{"compound": "a-HfO2-coated WSe2 monolayer", "system": "W atom (bonded to 5 Se at 2.47 to 2.55 Å; 2.6 Å from the defect's centre; 3.0 Å into the monolayer WSe2 from the other interface) at a Se vacancy (charge -2; 1.6 Å into the monolayer WSe2 from the interface) in a stack", "method": "HSE06 ΔSCF on HSE06+D3(BJ) geometries", "remark": "atoms' shifts narrowly missed their lab check; one small model of the interface", "W 4f core-level shift from the average line within undefected single-layer WSe2 [eV]": -1.31}
{"compound": "monoclinic hafnium oxide", "space_group": "P2_1/c, no. 14", "system": "magnesium–tungsten complex (MgHf–WHf), charge 0, atom: W with 7 O at 1.82 to 2.22 Å, part of the defect", "method": "r2SCAN ΔSCF", "remark": "such values missed their lab check, which had only other elements", "W 4f core-level binding energy shift relative to substitutional W on the Hf site in charge state +2 [eV]": -0.56, "initial-state term of ΔE_B(W 4f) (reference: W on the Hf site, defect charge +2) [eV]": -0.60, "final-state component of the W 4f CLS (vs. W_Hf with q = +2) [eV]": 0.04}
{"compound": "sandwich of m-phase HfO2(010) between tungsten (110) slabs (oxygen content raised by 5.6 atoms per nm²)", "system": "W atom (bonded to 10 W at 2.57 to 3.20 Å and 2 Hf at 3.22 to 3.56 Å; 2.0 Å from the defect's centre; in the electrode's outer plane) at an O vacancy (1.9 Å into the monoclinic HfO2(010) from the electrode's outer plane) in a stack", "method": "r2SCAN ΔSCF", "remark": "atoms' shifts narrowly missed their lab check; one small model of the interface", "change in the same atom's W 4f binding energy on introducing the defect [eV]": -0.47}
{"compound": "2H-tungsten diselenide", "space_group": "P6_3/mmc, no. 194", "system": "nitrogen–rhenium complex (NSe–ReW), 2H polytype, at the measured lattice, charge 0, atom: W with 1 N at 2.02 Å and 5 Se at 2.54 to 2.55 Å, 2.0 Å from the defect", "method": "r2SCAN ΔSCF", "remark": "such values missed their lab check, which had only other elements", "binding-energy shift of the W 4f photoemission peak from its position in the defect-free material [eV]": 0.18, "initial-state contribution to the W 4f core-level shift relative to the perfect crystal [eV]": 0.14, "final-state relaxation contribution to the W 4f BE shift from the perfect-lattice value [eV]": 0.04}